Simulation summary

r²SCAN predicts that a Sb atom occupying a Si lattice site in 4H-silicon carbide (polytype 4H, h site of the Si sublattice, defect charge +1) has a displacement of Sb from the lattice site of 0.00 Å.